DFT results

amorphous In-Ga-Zn oxide (In:Ga:Zn = 4:1:1), O atom (bonded to 3 In; 3.08 Å from the defect) at an O vacancy with one H 3.7 Å away (charge -1; as H on metal; the missing O was bonded to 4 In; the metals nearest to the vacant site are Ga at 1.7 Å, In at 1.7 Å, In at 1.8 Å, In at 3.2 Å and Zn at 3.6 Å) | LAK on r2SCAN geometries (remark: such values missed their lab check; a learned potential made the glass; it may ionize in a larger cell; metals trap two of the electrons, and in HSE06 such forms are almost never as stable as charge +1) | ¹⁷O NMR quadrupolar coupling parameter C_Q: 3.93 MHz
a-In-Zn-O (cation ratio In:Zn = 2:1), O atom (bonded to 4 In at 2.11 to 2.28 Å) (the lower in coupling of 2 such), defect-free, quenched sample 4 | r2SCAN (remark: such values missed their lab check; a learned potential made the glass) | ¹⁷O NMR quadrupolar coupling parameter C_Q: 1.79 MHz | quadrupolar asymmetry parameter ηQ: 0.77
amorphous phase of In-Ga-Zn-O with 2:3:1 cation stoichiometry, O atom (bonded to 1 In, 1 Ga and 1 Zn at 1.94 to 2.15 Å), defect-free, quenched sample 5 | r2SCAN (remark: such values missed their lab check; a learned potential made the glass) | ¹⁷O NMR quadrupolar coupling parameter C_Q: 4.06 MHz | quadrupolar asymmetry parameter ηQ: 0.61
amorphous phase of In-Ga-Zn-O with 2:1:3 cation stoichiometry, O atom (bonded to 3 In at 2.04 to 2.18 Å), defect-free, quenched sample 3 | r2SCAN (remark: such values missed their lab check; a learned potential made the glass) | ¹⁷O NMR quadrupolar coupling parameter C_Q: 5.09 MHz | quadrupolar asymmetry parameter ηQ: 0.58
amorphous phase of In-Ga-Zn-O with 1:4:1 cation stoichiometry, O atom (neighbours Ga at 1.84 Å (which has 4 O), Ga at 1.97 Å (3 O), In at 2.14 Å (6 O); 2.52 Å from the defect) at an O vacancy with one H 2.6 Å away (charge -1; as H on metal; the missing O was bonded to 1 In and 2 Ga; the metals nearest to the vacant site are Ga at 1.4 Å, In at 1.9 Å, Ga at 2.1 Å, Zn at 3.1 Å and Ga at 3.4 Å) | LAK on r2SCAN geometries (remark: such values missed their lab check; a learned potential made the glass; metals trap two of the electrons, and in HSE06 such forms are almost never as stable as charge +1) | ¹⁷O NMR quadrupolar coupling parameter C_Q: 5.29 MHz | quadrupolar asymmetry parameter ηQ: 0.30
a-In-Ga-O (cation ratio In:Ga = 1:1), O atom (neighbours In at 2.04 Å (which has 5 O), In at 2.07 Å (5 O), In at 2.10 Å (5 O); 2.58 Å from the defect) at an O vacancy (charge +2; the missing O was bonded to 3 In and 1 Ga; nearest metals In at 2.4 Å, In at 2.5 Å, Ga at 2.7 Å, In at 2.7 Å and Ga at 3.2 Å) | HSE06 on r2SCAN geometries (remark: such values missed their lab check; a learned potential made the glass; the structure isn't a minimum in HSE06) | ¹⁷O NMR quadrupolar coupling parameter C_Q: 6.19 MHz | quadrupolar asymmetry parameter ηQ: 0.21
a-In-Zn-O (cation ratio In:Zn = 1:2), O atom (bonded to 1 In and 3 Zn; 3.62 Å from the defect) at interstitial H (charge +1; as a hydroxyl; nearest metals Zn at 2.5 Å, Zn at 2.6 Å, Zn at 2.6 Å, Zn at 2.7 Å and Zn at 2.9 Å) | LAK on r2SCAN geometries (remark: such values missed their lab check; a learned potential made the glass) | ¹⁷O NMR quadrupolar coupling parameter C_Q: -1.91 MHz
amorphous phase of In-Ga-Zn-O with 1:3:6 cation stoichiometry, O atom (bonded to 1 In, 1 Ga and 2 Zn; 3.62 Å from the defect) at interstitial H (charge +1; as a hydroxyl; nearest metals Ga at 2.4 Å, Ga at 2.5 Å, Zn at 2.6 Å, Zn at 2.7 Å and Ga at 2.9 Å) | r2SCAN (remark: such values missed their lab check; a learned potential made the glass) | ¹⁷O NMR quadrupolar coupling parameter C_Q: 2.89 MHz | quadrupolar asymmetry parameter ηQ: 0.32
amorphous In-Zn oxide (In:Zn = 1:3), O atom (bonded to 3 In and 1 Zn at 2.05 to 2.23 Å), defect-free, quenched sample 6 | HSE06 on r2SCAN geometries (remark: such values missed their lab check; a learned potential made the glass) | ¹⁷O NMR quadrupolar coupling parameter C_Q: 3.77 MHz
Ga2O3 in the amorphous state, O atom (bonded to 3 Ga; 2.73 Å from the defect) at an O vacancy with one H 2.4 Å away (charge -1; as H on metal; the missing O was bonded to 4 Ga; the metals nearest to the vacant site are Ga at 1.2 Å, Ga at 1.5 Å, Ga at 3.2 Å, Ga at 3.4 Å and Ga at 3.4 Å) | HSE06 on r2SCAN geometries (remark: such values missed their lab check; a learned potential made the glass; metals trap two of the electrons) | ¹⁷O NMR quadrupolar coupling parameter C_Q: 7.04 MHz
amorphous Ga-Zn oxide (Ga:Zn = 2:1), O atom (bonded to 1 Ga and 3 Zn; 3.31 Å from the defect) at interstitial H (charge -1; as a hydroxyl; nearest metals Ga at 2.5 Å, Ga at 2.5 Å, Ga at 2.6 Å, Ga at 3.0 Å and Ga at 3.1 Å) | HSE06 on r2SCAN geometries (remark: such values missed their lab check; a learned potential made the glass; metals trap two of the electrons; includes a lasting rearrangement of the glass) | ¹⁷O NMR quadrupolar coupling parameter C_Q: 2.98 MHz
a-Ga-Zn-O (cation ratio Ga:Zn = 1:1), O atom (bonded to 2 Ga and 1 Zn at 1.82 to 1.91 Å), defect-free, quenched sample 5 | HSE06 on r2SCAN geometries (remark: such values missed their lab check; a learned potential made the glass) | ¹⁷O NMR quadrupolar coupling parameter C_Q: 5.29 MHz
a-In-Ga-O (cation ratio In:Ga = 1:5), O atom (bonded to 3 Ga; 2.04 Å from the defect) at interstitial H (charge -1; as a hydroxyl; nearest metals Ga at 2.3 Å, Ga at 2.8 Å, Ga at 2.8 Å, Ga at 2.8 Å and Ga at 3.2 Å) | HSE06 on r2SCAN geometries (remark: such values missed their lab check; a learned potential made the glass; the structure isn't a minimum in HSE06; metals trap two of the electrons, and in HSE06 such forms are almost never as stable as charge +1; the sign means little, as η is near 1) | ¹⁷O NMR quadrupolar coupling parameter C_Q: 3.82 MHz
melt-quenched amorphous InGaZnO4 (quench rate 3 K/ps), O atom (bonded to 2 In and 2 Ga; 3.35 Å from the defect) at an O vacancy holding one H (charge +1; as H on metal; the missing O was bonded to 1 In, 1 Ga and 1 Zn; nearest metals Ga at 1.9 Å, Zn at 1.9 Å, In at 2.2 Å, Ga at 3.5 Å and Ga at 3.5 Å) | LAK on r2SCAN geometries (remark: such values missed their lab check; a learned potential made the glass) | ¹⁷O NMR quadrupolar coupling parameter C_Q: 2.28 MHz
a-In-Ga-O (cation ratio In:Ga = 1:2), O atom (bonded to 2 In and 2 Ga; 3.62 Å from the defect) at interstitial H (charge -1; as a hydroxyl; nearest metals Ga at 2.4 Å, Ga at 2.4 Å, Ga at 2.5 Å, Ga at 2.7 Å and In at 2.9 Å) | HSE06 on r2SCAN geometries (remark: such values missed their lab check; a learned potential made the glass; metals trap two of the electrons, and in HSE06 such forms are almost never as stable as charge +1; includes a lasting rearrangement of the glass) | ¹⁷O NMR quadrupolar coupling parameter C_Q: -3.18 MHz
amorphous Ga-Zn oxide (Ga:Zn = 5:1), O atom (neighbours Ga at 1.93 Å (which has 4 O), Ga at 1.95 Å (5 O), Ga at 1.95 Å (3 O), Zn at 2.37 Å (6 O); 2.67 Å from the defect) at an O vacancy (charge 0; the missing O was bonded to 3 Ga; nearest metals Ga at 1.5 Å, Ga at 1.6 Å, Ga at 2.8 Å, Ga at 3.1 Å and Ga at 3.7 Å) | HSE06 on r2SCAN geometries (remark: such values missed their lab check; a learned potential made the glass) | ¹⁷O NMR quadrupolar coupling parameter C_Q: 2.53 MHz | quadrupolar asymmetry parameter ηQ: 0.47